Calculated properties

Crystal & Space group & Functional & Imaginary part of the dielectric constant due to interband transitions at 3 eV & Imaginary part of the dielectric constant due to interband transitions at 5 eV \\
\hline
PuCoBC & P4/nmm & r²SCAN & 12 & 7.4 \\